DFT results

PbWSe4 (I41/a) / PBEsol / elastic constant C33 35.21 GPa / elastic constant C44 6.26 GPa / Poisson's ratio (Hill average) 0.390 / longitudinal speed of sound in a polycrystal 2.598 km/s / transverse speed of sound in a polycrystal 1.102 km/s / elastic Debye temperature 122.4 K